{"compound": "gas-phase electron-impact dissociative ionization e + RhOBr → RhO⁺ + Br + 2e", "method": "PBE0-D3(BJ)//ωB97X-D3(BJ)", "remark": "not checked against measurements", "thermochemical threshold at 0 K [eV]": 11.55}